crystal; symmetry; system; theory; remark; result
Sn2HfSSe5; P3m1, trigonal; +1.5% uniaxial strain along [1-100], other dimensions held; rev-vdW-DF2; -; "directionally averaged hole effective mass (harmonic mean) 0.717 m_0; E_strain 1.826 meV/atom; uniaxial stress (+ tensile, − compressive) 1.579 GPa"
LuAgTe2; R-3m, rhombohedral; -; WC; -; directionally averaged hole effective mass (harmonic mean) 0.213 m_0
PbZrO3; Amm2; +1.5% uniaxial strain along [001]; AK13; -; directionally averaged hole effective mass (harmonic mean) 0.788 m_0
Mo2WS3Se3; Cm, monoclinic; -; rVV10; -; directionally averaged hole effective mass (harmonic mean) 0.829 m_0
AgAsF4; P4/mmm, tetragonal; -; r2SCAN meta-GGA; doubtful; directionally averaged hole effective mass (harmonic mean) 6.553 m_0
C20H8S2; P21/c, monoclinic; -; HSE06+D3; doubtful; directionally averaged hole effective mass (harmonic mean) 2.882 m_0
AlInZn3Se6; R3, rhombohedral; +3% biaxial strain in the (0001) plane; r2SCAN meta-GGA; -; "directionally averaged hole effective mass (harmonic mean) 0.499 m_0; median energy of optical transitions 5.623 eV; E_strain 12.04 meV/atom; mean in-plane stress (negative in compression) 2.487 GPa"
SeO3; Cmcm; at 1 GPa; r2SCAN+D3(BJ); doubtful; directionally averaged hole effective mass (harmonic mean) 2.749 m_0
Ta2O5; P-1, triclinic; -; DFT-LDA; doubtful; directionally averaged hole effective mass (harmonic mean) 3.235 m_0
Mg2PbZnTe4; Pm; -; HSE06 hybrid DFT; doubtful; directionally averaged hole effective mass (harmonic mean) 0.382 m_0
Rb3SiH7; P4/mbm, tetragonal; -; r2SCAN meta-GGA; -; directionally averaged hole effective mass (harmonic mean) 1.108 m_0
cubic CaSiO3 perovskite; -; at 6 GPa; GLLB-SC; doubtful; directionally averaged hole effective mass (harmonic mean) 1.043 m_0